[r2SCAN] Sr2Ca2Pd3 in C2/m: magnitude of the Ca quadrupole coupling constant = 3.02 MHz, highest nuclear quadrupole resonance frequency of calcium = 0.643 MHz